DFT results

The (001) surface of AgCd2AlTe4 (I-42m) (ending in half a plane of Cd over 2 Te, from the bulk band edges) was studied in HSE06, where its electron affinity equals 3.72 eV.